First-principles data

1. monoclinic nickel indium gallium nitride Ni8In3GaN2 [P2_1/m], (001) facet: DFT (r2SCAN) (remark: on (001), nearest to Ni, at a higher saddle than the lowest, with the bond at 1.22 Å) transition-state (TS) energy for CO2 splitting at the r2SCAN level 0.42 eV